First-principles data

Formula, Space group, Case, Theory, "Mean lattice thermal conductivity at 300 K by the Boltzmann equation in r2SCAN, with one element's mass changed [W/(m K)]", "Lattice thermal conductivity in its best direction at 300 K by the Boltzmann equation in r2SCAN, with one element's mass changed [W/(m K)]", "Lattice thermal conductivity in its worst direction at 300 K by the Boltzmann equation in r2SCAN, with one element's mass changed [W/(m K)]", "Ratio of the best direction's lattice thermal conductivity to the worst's at 300 K by the Boltzmann equation in r2SCAN, with one element's mass changed", "Mean lattice thermal conductivity with one isotope of each element at 300 K by the Boltzmann equation in r2SCAN, with one element's mass changed [W/(m K)]", "Mean width of the phonons, as a share of their frequency, at 300 K by the Boltzmann equation in r2SCAN, with one element's mass changed [%]"
ilmenite-type MgGeO₃, -, "temperature: 300, grain: 20, mass of: Mg, mass: 65.4", "Boltzmann equation in r2SCAN+rVV10, with Mg's mass set to 65.4", 16.57, 17.32, 15.06, 1.15, 17.10, 1.28
perrierite-type Sr₄Ti₅Si₄O₂₂, C2/m, "temperature: 300, mass of: Sr, mass: 40.0", "Boltzmann equation in r2SCAN, with Sr's mass set to 40", 4.77, 6.39, 3.59, 1.78, 4.78, 2.27
orthorhombic K₂PtO₂, Immm, "temperature: 300, mass of: Pt, mass: 106.4", "Boltzmann equation in r2SCAN+rVV10, with Pt's mass set to 106.4", 14.11, 31.74, 4.46, 7.11, 14.25, 1.53
rhombohedral AlSiP, R3m, "temperature: 300, mass of: P, mass: 74.9", "Boltzmann equation in r2SCAN, with P's mass set to 74.9", 67.01, 76.80, 47.42, 1.62, 67.78, 0.31